a freestanding Hf0.5Zr0.5O2 membrane with (-111) faces and 5 cation layers, derived from the monoclinic P21/c polymorph (Hf/Zr alternating plane by plane, εxx = εyy = +1.5%, unpassivated) was studied in r2SCAN+rVV10 (remark: not checked against measurements), where its longitudinal in-plane stress along the cell's 6.83 Å side in an equally strained bulk crystal (tension taken as positive) equals 5.32 GPa, its σ22 for bulk material strained to match the film (axis 2 in-plane and perpendicular to the 6.83 Å cell edge, tension positive) equals 6.40 GPa, its in-plane shear stress along the 6.83 Å cell axis (absolute value, bulk reference at the same strain) equals 0.75 GPa, its σ_surf along the 6.83 Å cell vector (tension-positive convention) equals 4.04 N/m, its transverse surface stress (90° to the 6.83 Å cell axis, tensile > 0) equals 2.33 N/m and its absolute value of the shear surface stress τxy with x parallel to the 6.83 Å lattice vector equals 0.05 N/m.